hybrid DFT (HSE06) predicts that a MgCd2S2Te(11-20) slab (P3m1) (8.5 Å film) has an average distance from each atom to its closest neighbor of 2.511 Å, a film thickness measured between the outermost atomic centers of 7.573 Å and a separation of the closest pair of atoms of 2.390 Å.
DFT (r2SCAN) gives a CuSn2(111) slab (Fm-3m) (18.5 Å film) an average distance from each atom to its closest neighbor of 2.761 Å, a film thickness measured between the outermost atomic centers of 16.66 Å and a separation of the closest pair of atoms of 2.727 Å.
PBEsol+SOC predicts that Fe2P2O7 (ferrous pyrophosphate) (C2/m) has a largest atomic spin magnetic moment of 3.608 Bohr magnetons and a largest magnitude of the atomic orbital moment μ_L of 0.036 Bohr magnetons.
r2SCAN+D4 predicts that Cl substituting for Te (next to 1 Cd and 3 Hg) in Cd3Hg2SeTe4 (R3m) (1 in 16) (remark: doubtful: it includes the strain energy of another functional's geometry) has a substitution energy of -0.17 eV.
DFT (r2SCAN) predicts that Rh substituting for Ir in LaIrO4 (P21/c) (1 in 4) (remark: doubtful: the cells may be in different spin or electronic states, so their differences needn't come from the stated change) has a DOS near E_F (about ±0.4 eV) of 0.382 states/eV per atom.
DFT-PBEsol gives palladium at the iridium position (site 1 of 2) in TaWIr3Co3 (Amm2) (1 in 12) a DOS near E_F (about ±0.4 eV) of 0.715 states/eV per atom, a spin polarization near the Fermi level of -1.31 %, a net spin magnetisation per cell of 2.296 Bohr magnetons and a largest atomic spin magnetic moment of 0.541 Bohr magnetons.
DFT (r2SCAN) predicts that La5GaAl2 (I4/mcm) has a DOS near E_F (about ±0.4 eV) of 0.964 states/eV per atom.
DFT (r2SCAN) gives TiCu4Al (Cmmm) a cell parameter a of 4.316 Å, a lattice parameter b of 8.177 Å, a lattice constant c of 4.310 Å, a D_calc of 7.183 g/cm3, an average distance from each atom to its closest neighbor of 2.519 Å and an average distance between Cu and its 14 nearest neighbours of 2.716 Å.